Crystal & System & Functional & Remark & Barrier for the forward reaction [eV] & Backward barrier [eV] \\
\hline
Ge3≡Ge• dangling bond near the GeO$_2$/Ge(001) interface & 0.9 Å into the Ge from interface 1, total charge 0, reaction: Ge• + HF → Ge-F + H & LC-ωPBE & one path at one site in one model; a route with other bond changes is lower; more than one step, with one saddle converged; not checked against measurements & 1.63 & 0.08 \\